Computed values

[HSEsol] Sn2GeSi [R3m], (11-20) surface, slab thickness 8.6 Å, H-passivated: electron affinity (EA) = 3.4 eV
[PBEsol] TiCo [Pm-3m]: mean magnitude of the group velocity on the Fermi surface = 3.224 10⁵ m/s, highest spin magnetic moment among all atomic sites = 0.750 Bohr magnetons
[MACE-MPA-0 (machine-learned potential)] V3RuCo2Si3 [Imm2]: Hill shear modulus = 31.55 GPa, polycrystalline Young's modulus (Hill) = 87.91 GPa
[PBEsol] Pb3CdTe4 [R-3m], Sb_Cd, 1 of 4 replaced: substitution energy E_sub = 0.8 eV
[PBE] scheelite-type calcium molybdenum oxide [I41/a], (001) surface, film thickness 11.3 Å: electron affinity (EA) = 4.0 eV
[HSE06@PBE] Cd3TeSSe [Cm]: calculated energy gap = 1.2 eV
[PBEsol] Bi4Sb2S9, free-standing 2D crystal: ionization energy = 6.0 eV
[SevenNet-0+D3(BJ) (machine-learned potential)] ScInAl2O6 [R3]: average volume per atom = 10 A^3/atom
[optB88-vdW] orthorhombic barium diiodide, (010) surface, film thickness 10.9 Å (remark: doubtful: it includes the strain energy of another functional's geometry): γ_surf = 0.3 J/m²
[r²SCAN+rVV10] SiS2 [P21/c], sheet, 2 layers: hole conductivity effective mass (directional harmonic mean) = 1.254 mₑ
[PBE] LiMgPdHg [F-43m], (110) surface, film thickness 6.9 Å: density of electronic states g(E) within roughly 0.2 eV on either side of the Fermi level = 0.503 states/eV per atom
[PBEsol+D3(BJ)] CuAu-type InGaAs2, Se_As, 1 of 16 replaced (remark: doubtful: it includes the strain energy of another functional's geometry): substitution energy E_sub = 0.1 eV
[r2SCAN] HgGeSb2 [R3m], (11-20) surface, film thickness 9.0 Å (remark: doubtful): work function φ = 4.5 eV
[LAK] SrPb3 [Pm-3m]: density of electronic states g(E) within roughly 0.4 eV on either side of the Fermi level = 0.401 states/eV per atom
[PBEsol] Ba2CuO3 [Immm], (001) surface, 19.5 Å film: γ_surf = 0.5 J/m²
[PBE] SnBiSbTe4 [R3m], sheet, 1 layer (remark: doubtful): electron affinity (EA) = 4.2 eV
[RPBE] NaLiNb2O6 [R3], Zn_Li, 1 of 4 replaced (remark: doubtful: it includes the strain energy of another functional's geometry): substitution energy E_sub = 3.0 eV
[HSE06] wurtzite zinc telluride [P63mc], neutral Zn_Te, supercell of 36 atoms: total spin magnetic moment of the cell = 2 Bohr magnetons, highest spin magnetic moment among all atomic sites = 0.229 Bohr magnetons
[PBEsol] β-trisilicon tetranitride, B_Si, 1 of 12 replaced (remark: doubtful): total spin magnetic moment of the cell = 0.373 Bohr magnetons, highest spin magnetic moment among all atomic sites = 0.124 Bohr magnetons
[PET-OMat-S (machine-learned potential)] InSb (indium monoantimonide) [Pmmn], (010) surface, film thickness 15.0 Å: γ_surf = 0.3 J/m²
[PBE] CaGeSi [R3m], (11-20) surface, film thickness 9.8 Å: electron affinity (EA) = 3.1 eV
[r2SCAN] ZnO [P42/mnm], (110) surface, 13.7 Å film: avg. NN distance rNN = 1.910 angstrom, distance between the top and bottom atomic planes of the slab = 11.50 angstrom, min. internuclear distance = 1.815 angstrom
[PBE] HfZrN2 [P-6m2]: density of electronic states g(E) within roughly 0.4 eV on either side of the Fermi level = 0.242 states/eV per atom
[PBE] CoNiGeSi [P21], (100) surface, film thickness 9.2 Å: work function φ = 4.7 eV
[vdW-DF-C09] Ba2SnPbO6, (100) film, about 9 Å thick, with Se for the outermost O: work function φ = 6.2 eV
[LDA] BN (boron nitride) [P-6m2], free-standing 2D crystal, 2-layer-thick film (remark: doubtful): electron affinity (EA) = 1.9 eV [experiment: BN (cubic, F-43m): electron affinity -0.3 eV]
[PBE] ferroelectric lithium metatantalate [R3c]: calculated max. energy gap near EF = 3.711 eV, calculated HOMO-LUMO gap = 3.711 eV [experiment: band gap 4.7 eV]
[r²SCAN+SOC] ThB12 [Fm-3m]: average volume per atom = 8 A^3/atom
[PBE+D3(BJ)] Sn3SiGe4 [P-43m]: density of electronic states g(E) within roughly 0.4 eV on either side of the Fermi level = 0.070 states/eV per atom
[PBEsol] Rh (elemental rhodium), (0001) slab, approximately 11 Å thick, with Co on the outermost Rh sites: calculated energy gap = 0.0 eV
[HSE03] Sc2SeS2, sheet: electron affinity (EA) = 4.9 eV
[PBE] Al5PAs4 [R3m]: me* = 0.33 mₑ